[DFT (r2SCAN)] orthorhombic MgTiHgGa (Pmmm): computed band gap Eg = 0.00 eV
[MACE-MPA-0 (machine-learned potential)] AuCd2SnBi (P3m1) (remark: without LO-TO splitting): highest-frequency Γ mode without LO–TO splitting = 106 cm^-1